{"compound": "NaTmS₂(101̄4) covered by trigonal Si₃N₄(101̄0)", "method": "r2SCAN+rVV10 with HSE06 band edges", "remark": "4f levels left out", "valence band lineup (Si₃N₄ measured from NaTmS₂) [eV]": -0.68, "conduction band lineup (Si₃N₄ measured from NaTmS₂) [eV]": 2.30}
{"compound": "Cmcm VB(010) on P63/mmc MoTe2(0001)", "method": "r2SCAN+rVV10", "remark": "this method failed a lab check: work of separation", "work of separation [J/m^2]": 1.71}